DFT results

1. Ti₂SeS₃, 2D form: PBEsol (remark: doubtful: it includes the strain energy of another functional's geometry) energy of mixing from TiS2 and TiSe2 as such sheets -5.523 meV/atom